| Formula | Symmetry | Case | Method | Remark | Result |
|---|---|---|---|---|---|
| beta-trisilicon tetranitride | - | Pt interstitial, electrically neutral, 1x10^20 defects/cc | PBEsol (partly with r²SCAN force constants) + T-matrix and Boltzmann transport | the same calculation in r2SCAN missed its lab check; may not be converged in the phonon mesh; the change in the bonds probably reaches beyond the atoms calculated; this method makes the pure crystal's conductivity far too high | lattice thermal conductivity at 300 K (perpendicular to c) 56.2 W/(m K); lattice thermal conductivity at 300 K (along c) 131 W/(m K) |
| initially bare monoclinic HfO2(-111), then modified (O replaced by 2 Cl: 0.8 per nm²) | - | recoil ejection of HfCl2 from the surface, kick along the outward normal to the group HfCl2 as a whole with ligands that it shared with its neighbours, which has 5 Hf-O and 3 Cl-Hf bonds to the surface and whose Hf lies 1.77 Å below the highest atom, 1.31 nm² cell at 0 K, one trajectory after a recoil of 17.1 eV, the departing fragment being the kicked atoms with any ligands that hung on them, less any that have broken away | r²SCAN molecular dynamics | may be off, as the trajectory didn't conserve energy well | force pulling the departing fragment back (at 167.02 fs) 3.02 eV/Å; force pulling the departing fragment back (at 238.08 fs) 1.38 eV/Å; force pulling the departing fragment back (at 337.06 fs) 0.40 eV/Å; force pulling the departing fragment back (at 457.06 fs) -0.64 eV/Å |
| bulk CdTe (F-43m) in which 6.25% of the tellurium sites are occupied by antimony (impurity density 9.0×10²⁰ cm⁻³) | - | non-SOC calculation, ordered array of charge-neutral dopants, undoped r2SCAN+rVV10 cell parameters | HSE06 on r²SCAN geometries | this method missed its lab check | rise of the absorption edge (undoped host with as many holes in rigid bands) 0.392 eV; optical effective mass (undoped host with as many holes in rigid bands) 0.616 m_e; unscreened plasma energy (undoped host with as many holes in rigid bands) 1.42 eV |
| RhAl (rhodium aluminide) | Pm-3m, cubic | Ta diffusing by the vacancy mechanism, Al sublattice, paired with V_Al, rich limits at the elemental references or the onset of spontaneous vacancy formation, other compounds not considered | r2SCAN meta-GGA | this method missed its lab check; may not be converged with the cell's size; diffusion in real samples may be far faster | activation energy of diffusion with equilibrium vacancies (Rh-rich) 3.24 eV; activation energy of diffusion with equilibrium vacancies (Al-rich) 5.02 eV |
| reaction Ru(CH2CHCHCH2)(PhEt)* + O* → Ru(cyclo[C(CHCH3)CHCHCHCHCH])(CH2CHCHCH2)* + OH* on Ru(0001) | - | PhEt: ethylbenzene | RPBE//rev-vdW-DF2 | this method puts whole depositions too far uphill; a bond is so stretched that an adsorbate may be little more than its pieces; an adsorbate's ring lies on the surface, and has nearly left its metal | reaction energy (each species adsorbed separately) 0.35 eV |
| amorphous In-Ga-Zn oxide (In:Ga:Zn = 3:2:1) | - | O atom (neighbours Ga at 1.85 Å (which has 4 O), Ga at 1.93 Å (5 O), In at 2.17 Å (6 O)), defect-free, quenched sample 7, 1 eV broadening, energy scale calibrated to ZnO's measured peak | r²SCAN with half a core hole | not checked against measurements; a learned potential made the glass | peak cross-section of the O K-edge absorption (1st of 3 peaks) 1.14 Mb; peak cross-section of the O K-edge absorption (2nd of 3 peaks) 1.11 Mb; peak cross-section of the O K-edge absorption (3rd of 3 peaks) 0.79 Mb |
| gaseous n-C3F7I | - | name: heptafluoro-1-iodopropane | G0W0@ωB97X-D3(BJ)//ωB97X-D3(BJ) | - | binding energy of occupied level 7 (counted from the highest, with levels of like energy grouped) 17.0 eV; binding energy of occupied level 8 (counted from the highest, with levels of like energy grouped) 17.6 eV; binding energy of occupied level 9 (counted from the highest, with levels of like energy grouped) 17.9 eV; binding energy of occupied level 10 (counted from the highest, with levels of like energy grouped) 18.6 eV; binding energy of occupied level 11 (counted from the highest, with levels of like energy grouped) 19.7 eV |
| cubic diamond (carbon) | - | substitutional Ge complexed with substitutional Be, charge -1, spin 1/2, about C3v symmetry, nucleus: C with 4 C at 1.52 to 1.56 Å, 2.67 Å from the atom with the most spin, mean of 3 alike | r²SCAN on HSE06 geometries | - | net spin on the atom (in its Voronoi cell) 0.014 electrons |